First-principles data

V2NbIr3 (P4/mmm) by TM → volume 14.3 Å³ per atom
Ru3Ga (Fm-3m) by PET-OMat-S (machine-learned potential) (remark: without LO-TO splitting) → top optical phonon 199 cm⁻¹
TiCoSi (Pnma) by r2SCAN → reflectance at 589 nm 55.49 %, refractive index at 589 nm 3.696, refractive index at 193 nm 1.709, extinction coefficient at 193 nm 1.868
Zr5MoCu2 (I4/mmm) by MACE-MPA-0 (machine-learned potential) → bulk modulus 100 GPa